DFT results

We ran PET-MAD-S 1.6 (machine-learned potential) on W2Mo5N7 (P-6m2) (+1% biaxial strain in the (0001) plane) and found that its volume is 10.2 Å³/atom.
We ran DFT-r2SCAN on TlGeI3 (R3m) and found that its hole mass (harmonic mean over directions) is 0.191 m_e.
When Nb2Mo2SSe7 (P3m1) (under uniaxial strain of +1.6% in the [1-100] direction, other dimensions fixed) is calculated with PBE+D3(BJ), the energy relative to the unstrained cell is 2.416 meV/atom and the uniaxial stress, positive in tension is 2.581 GPa.
We ran DFT-PBEsol on Sr2HfSnO6 (C2/m) (under an applied pressure of 4 GPa) and found that its volume is 13.0 Å³/atom.
When PtNi3GeSi3 (Pm) ((010) plane strained biaxially by +2%, remaining dimensions unchanged) is calculated with DFT-PBE, the density of states within about 0.2 eV of the Fermi level is 0.335 states/eV per atom, the energy relative to the unstrained cell is 11.03 meV/atom and the mean in-plane stress, positive in tension is 6.321 GPa.
When Ti4MoC5 (R-3m) is calculated with GFN1-xTB (tight binding), the volume is 9.9 Å³/atom.
We ran DFT (LDA) on NbPtS4 (C2/m) (at 1.5 GPa) and found that its density of states within about 0.2 eV of the Fermi level is 0.620 states/eV per atom.
When 2H-SiC (P63mc) (started as wurtzite) is calculated with PBE0, the calculated band gap is 3.90 eV. As measured, it has a band gap of 3.2 eV (2H).
We ran MEAM (force field) on PdNi3 (Cmmm) and found that its volume is 12.1 Å³/atom.
When Cu2PBr (P-6m2) (under an applied pressure of 6 GPa) is calculated with PBE+D3(BJ), the lattice constant a is 3.859 Å, the lattice constant c is 16.88 Å, the density is 5.444 g/cm³, the mean distance to the nearest neighbour is 2.266 Å, the shortest distance from Cu to its first shell of neighbours is 2.228 Å and the longest distance from Cu to its first shell of neighbours is 2.494 Å.
We ran PET-MAD-S 1.6 (machine-learned potential) on SrGaAl2Si (P-3m1) (+2% axial strain in the [1-100] direction) and found that its energy relative to the unstrained cell is 1.356 meV/atom and its uniaxial stress, positive in tension is 1.017 GPa.
We ran DFT-HSE06 on TiSi3O8 (C2/m) (on the lattice of GeSi3O8) and found that its calculated smallest direct gap is 3.593 eV.